Computed values

When PuGa2 (Fd-3m) is calculated with PET-OMat-S (machine-learned potential), the atomic volume is 19 Å^3/atom.
We ran DFT (PBEsol) on the gadolinium indium sulfide GdInS₂ (R3̄m) and found that its atomic volume is 25 Å^3/atom.